Computed values

one-shot HSE06 on r²SCAN+rVV10 orbitals and geometries gives a vacuum-separated Hf0.5Zr0.5O2 (100) slab containing 6 cation planes and constructed from the non-centrosymmetric orthorhombic structure (space group Pca2_1) (c-axis polar, Hf and Zr planes alternating, (1×2) cell, no adsorbates, 2 In substituted for Hf and 1 O vacancy in each 51 Å² cell, dopants in the first cation layer at the face of lower vacuum level before doping) (remark: not checked against measurements; the doped film is only metastable) a solution energy (taking up bixbyite In2O3 and giving off monoclinic HfO2) of 0.145 eV per In.
r2SCAN meta-GGA gives Zn_Al substitutional defect at a 30° Shockley partial with Sb core in cubic AlSb in F-43m (Burgers vector 1/6⟨112⟩, line along ⟨110⟩, glide plane (111), core structure: glide set, with its core atoms paired along the line, one defect per 17.5 Å of line) a distance from Zn to its nearest atom (at the core, charge -1) of 2.66 Å, a Löwdin charge of Zn (at the core, charge -1) of 1.16 e, a distance of its best site from the core's centre (charge -1) of 2.1 Å and an excess Voronoi volume of its best site in the clean core (charge -1) of 7.0 %.
DFT (PBEsol) predicts that polar orthorhombic (Pca21) Hf0.5Zr0.5O2 with La on 12.5% of the cation sites, Ti on 6.25% of the cation sites and compensating vacancies on 3.12% of the O sites (stress-free, one quasi-random Hf13Zr13La4Ti2O62 cell, single domain, axis 1 the long one and 3 along the polarization as counted from fluorite) (remark: not checked against measurements) has an elastic constant C11 of 267 GPa, an elastic constant C22 of 335 GPa, an elastic constant C33 of 326 GPa, an elastic constant C23 of 121 GPa, an elastic constant C13 of 84 GPa and an elastic constant C12 of 121 GPa.
LAK predicts that H on O's site in a stack of amorphous Al2O3 between Ru(0001) electrodes (in a-Al2O3, 8.1 Å from the outermost atomic plane of the electrode at interface 1, coordinated by 3 Al, 10.5×10¹³ cm⁻²) (remark: one site in one model; includes another atom's leaving its site; the charge is unsure) has a charge state at the electrode's Fermi level of 1 e.
HSE06-D3(BJ) on r²SCAN+rVV10 geometries predicts that a SnS2-supported PtSSe layer (S-Pt-Se bottom to top) under the AbC AbC → AbC BcA sliding transition (site letters run upward, cations lowercase and anions uppercase, layers constrained to equal in-plane lattice constants) (remark: not checked against measurements) has a change in the electrostatic potential step (vacuum above minus below) of 92.9 mV and a switchable 2D polarization (half the magnitude of the change in the vertical dipole per area) of 0.411 pC/m.
RPBE at r²SCAN's lattice gives interstitial C in C in Fd-3m (charge -2, Cs symmetry) (remark: the structure may be metastable in r2SCAN) a bond length C-C (the shortest at the defect) of 1.338 Å.
rev-vdW-DF2 predicts that the band of the W-F stretch of F bonded to Ru and W (2 modes per cell) at the reacting site after the step WF4* → WF3* + F* (earlier: WF6 dissociates at its bond to F, then the fragment gives F to the face) on Ru(0001) with no preadsorbed species (A_cell = 1.0 nm²) (remark: the product may have lower forms) has a mean length of the stretching bonds of 1.969 Å.
ωB97M-V//r²SCAN+rVV10 gives NH2 adsorbed on β-Si3N4(10-10) with 4.5 NH2 and 4.5 NH per nm² (coverage 0.76 per nm², intact) (remark: not checked against measurements) an adsorption energy (negative if bound) of -0.37 eV.
TASK on r²SCAN geometries predicts that cubic BN (F-43m) doped with Be on 6.25% of the B sites (5.3×10²¹ cm⁻³) (neutral dopants in a periodic supercell, undoped r2SCAN lattice parameters, without SOC) (remark: the same calculation in HSE06 missed its lab check) has a calculated change in the band gap (undoped host with as many holes in jellium) of 0.115 eV, an optical effective mass (undoped host with as many holes in jellium) of 0.729 m_e and a unscreened plasma energy (undoped host with as many holes in jellium) of 3.17 eV.
rev-vdW-DF2 predicts that the reaction CH2N* → HCN* + H* on Co/Si-terminated CoSi2(110) (remark: this method missed its lab check) has an activation barrier from the adsorbed reactant of 1.13 eV.
PBE0-D3(BJ)/SMD//B3LYP-D4 with no outer waters gives the aqueous conversion of [Co(SO4)2(H2O)4]⁻ (octahedral, singlet, ligand bound by 2 sulfuryl O) to [Co(SO4)2(H2O)3]⁻ (octahedral, singlet, ligand bound by 3 sulfuryl O) (balanced by liquid water; ligand, in any protonation state: sulfate) (remark: not checked against measurements) a standard Gibbs energy change at 25 °C of 5.3 kJ/mol.
RPBE//rev-vdW-DF2 predicts that the reaction MoH2Cp2(g) + 13 O2(g) → Mo(s) + 10 CO2(g) + 6 H2O(g) (remark: this method missed its lab check, putting depositions too far uphill) has an electronic reaction energy of -54.31 eV, a reaction free energy with each gas at 1 bar (200 °C) of -54.94 eV, a reaction free energy with each gas at 1 bar (300 °C) of -55.18 eV and a reaction free energy with each gas at 1 bar (400 °C) of -55.43 eV.
DFT-LDA predicts that magnesium-doped tetragonal HfO2 (space group P42/nmc) with Mg on 6.25% of its cation sites and compensating vacancies on 3.12% of its O sites (coherent with the (001) plane of the polar phase at -2% biaxial strain, in its own most stable orientation, one SQS supercell (Hf30Mg2O62)) (remark: the same calculation in r2SCAN+rVV10 missed its lab check; the tetragonal cell is distorted, and is tetragonal only on average) has an energy relative to the polar Pca21 film of -7.0 meV per formula unit.
rev-vdW-DF2//r²SCAN+rVV10 predicts that the reaction ZrBr2* + 2 F* → Zr vacancy + ZrF2Br2(g) at a top Zr atom (originally bonded to 6 F) on amorphous ZrF4 (A = 1.39 nm² per surface cell) (remark: not checked against measurements; one site of one small amorphous model) has a desorption energy of the etch product of 1.94 eV.
HSE06 hybrid DFT predicts that the calcium-oxygen pair (Ca_Al–O_N) in AlN (ground-state configuration in each charge state) (remark: not checked against measurements) has a relaxation volume (charge 0) of 10.3 Å³, a slope of the formation energy with tensile biaxial strain in the (001) plane (charge 0) of -260 meV/%, a slope of the formation energy with tensile strain under uniaxial stress along [100] (charge 0, minimum over orientations) of -104 meV/% and a slope of the formation energy with tensile strain under uniaxial stress along [100] (charge 0, maximum over orientations) of -69 meV/%.
LAK on r²SCAN geometries gives a Zn atom (with a share of the trapped electrons; neighbours O at 1.93, 1.95 and 2.40 Å; nearest metal Ga at 2.42 Å; 1.56 Å from the defect) at an O vacancy with one H 2.0 Å away (charge -1; as H on metal; the missing O was bonded to 1 In, 1 Ga and 1 Zn; the metals nearest to the vacant site are Zn at 1.6 Å, Ga at 1.7 Å, In at 2.3 Å, Zn at 3.4 Å and In at 3.4 Å) in amorphous In-Ga-Zn oxide (In:Ga:Zn = 5:1:6) (remark: such values missed their lab check; a learned potential made the glass; it may ionize in a larger cell; metals trap two of the electrons, and in HSE06 such forms are almost never as stable as charge +1) a quadrupole coupling C_Q of ⁶⁷Zn of 34.1 MHz and a field-gradient asymmetry η of 0.37.